## pyrite-type PdSb2
DFT-LDA results
density of states within about 0.4 eV of the Fermi level: 0.325 states/eV per atom

## Zr8N5 in P-4m2, tetragonal
DFT (PBEsol) results
density of states within about 0.4 eV of the Fermi level: 0.488 states/eV per atom

## ZrNb4VN6 in P3m1, at 8 GPa
DFT-LDA results
density of states within about 0.4 eV of the Fermi level: 0.522 states/eV per atom

## ordered PdSe1.5S0.5 in P2_1, monoclinic
rSCAN results
remark: doubtful
density of states within about 0.4 eV of the Fermi level: 0.186 states/eV per atom

## PtCo2NiSi8 in P4/mmm, tetragonal, at 4 GPa
LAK results
density of states within about 0.4 eV of the Fermi level: 0.193 states/eV per atom

## Si3P4 in Fd-3m, cubic
MS2 results
remark: doubtful
density of states within about 0.4 eV of the Fermi level: 0.224 states/eV per atom

## Fe9PtPdNi in Amm2, orthorhombic
DFT (PBEsol) results
density of states within about 0.4 eV of the Fermi level: 1.179 states/eV per atom
spin polarisation near the Fermi level: -36.02 %
largest spin moment on one atom: 2.607 μB

## Pd3Ni4Ge4Si in I4mm, -1% biaxial strain in the (001) plane
LAK results
density of states within about 0.4 eV of the Fermi level: 0.381 states/eV per atom

## C14 YMg2 in P6_3/mmc, hexagonal
r2SCAN meta-GGA results
density of states within about 0.4 eV of the Fermi level: 0.954 states/eV per atom

## PtSn2 in P31m, trigonal
DFT (PBE) results
density of states within about 0.4 eV of the Fermi level: 0.474 states/eV per atom

## Mo4AlSe8 in F-43m, started as F-43m
SCAN results
remark: doubtful
density of states within about 0.4 eV of the Fermi level: 0.355 states/eV per atom
spin polarisation near the Fermi level: -43.66 %

## YBi2 in Cmce
DFT (PBEsol) results
density of states within about 0.4 eV of the Fermi level: 0.425 states/eV per atom

## AlTaSe4 in P-6m2
DFT (PBEsol) results
remark: doubtful
density of states within about 0.4 eV of the Fermi level: 0.676 states/eV per atom

## CsW2Se6 in Fd-3m, cubic
DFT (PBE) results
remark: doubtful
density of states within about 0.4 eV of the Fermi level: 0.620 states/eV per atom

## NbSi6C7 in R3m, +1% biaxial strain in the (0001) plane
r2SCAN meta-GGA results
density of states within about 0.4 eV of the Fermi level: 0.157 states/eV per atom
energy relative to the unstrained cell: 3.734 meV/atom
mean in-plane stress, positive in tension: 5.317 GPa

## Pt4AlTlP3I3 in P3m1, trigonal, -4.5% uniaxial strain along [0001], other dimensions held
DFT (PBEsol) results
density of states within about 0.4 eV of the Fermi level: 0.411 states/eV per atom
energy relative to the unstrained cell: 9.123 meV/atom
uniaxial stress, positive in tension: -3.375 GPa

## PbZrCl6 in Pmma
DFT-LDA results
remark: doubtful
density of states within about 0.4 eV of the Fermi level: 0.323 states/eV per atom

## Mn7FeNi8 in Fmmm, +1% uniaxial strain along [100], other dimensions held
DFT (PBE) results
density of states within about 0.4 eV of the Fermi level: 0.814 states/eV per atom
spin polarisation near the Fermi level: -50.41 %
largest spin moment on one atom: 3.480 μB
energy relative to the unstrained cell: 0.718 meV/atom
uniaxial stress, positive in tension: 1.807 GPa

## Hf7NbN8 in C2/m, monoclinic
rSCAN results
density of states within about 0.4 eV of the Fermi level: 0.312 states/eV per atom

## Fe9Co5Ni2 in P4/mmm, tetragonal, -1.2% uniaxial strain along [100]
DFT (PBEsol) results
density of states within about 0.4 eV of the Fermi level: 0.942 states/eV per atom
spin polarisation near the Fermi level: -60.20 %
largest spin moment on one atom: 2.686 μB
energy relative to the unstrained cell: 0.662 meV/atom
uniaxial stress, positive in tension: -1.320 GPa

## NbMo2WSe8 in Pmm2, orthorhombic, +1.5% biaxial strain in the (010) plane, other dimensions held
GFN1-xTB (tight binding) results
density of states within about 0.4 eV of the Fermi level: 0.392 states/eV per atom
energy relative to the unstrained cell: 4.408 meV/atom
mean in-plane stress, positive in tension: 2.271 GPa

## MnGa in Pm-3m, cubic
r2SCAN meta-GGA results
remark: not the ground state
density of states within about 0.4 eV of the Fermi level: 0.628 states/eV per atom
largest spin moment on one atom: 3.501 μB

## Pd6Ge2Si in P-6, hexagonal
DFT (PBEsol) results
density of states within about 0.4 eV of the Fermi level: 0.236 states/eV per atom

## Zr2CN in P4/mmm, tetragonal, +1.2% shear strain between [110] and [001]
r2SCAN meta-GGA results
density of states within about 0.4 eV of the Fermi level: 0.247 states/eV per atom
energy relative to the unstrained cell: 0.989 meV/atom
shear stress: 1.990 GPa